DFT results

| Compound | Symmetry | Case | Method | Remark | Result | expt. |
|---|---|---|---|---|---|---|
| Ag2Cl6InNa | R3 | (0001) biaxial strain, ε = -4.5% | N12 | - | average high-frequency dielectric constant 3.494; mean long-wavelength refractive index 1.869 | - |
| Al2C3GaZr6 | C2/m | - | r2SCAN | - | V/N 17 Å3/atom | - |
| Br2CsIn | R-3m | (0001)-plane biaxial strain: +2.25%, cell clamped out of plane | PBEsol | - | lowest Γ-point phonon frequency excluding acoustic modes (imaginary reported as negative) 22.26 1/cm; average high-frequency dielectric constant 3.672; mean long-wavelength refractive index 1.916; birefringence (ne − no) -0.104 | - |
| CoNi2Ga3 | P4/mmm | - | r2SCAN | - | unit-cell parameter a 2.813 Å; cell length c 8.938 Å; density 9.050 g/cm^3; average nearest-neighbor distance ⟨dNN⟩ 2.480 Å | - |
| tetradymite-type Bi2Te2Se | R-3m | -1.5% uniaxial strain along [1-100] | rVV10 | doubtful: the gap is so narrow that the bands may be crossed or inverted | calculated min. direct gap 0.108 eV | unstrained Bi2Te2Se (R-3m): band gap 0.3 eV |
| Mg2CuGaS4 | I-42m | - | PBEsol | - | K0 70 GPa | - |
| AsIrTe | P213 | - | vdW-DF2 | - | V/N 23 Å3/atom | - |
| AsInS | P21/m | under uniaxial strain of +0.8% in the [100] direction | PBEsol | - | calculated band gap 0.0 eV | - |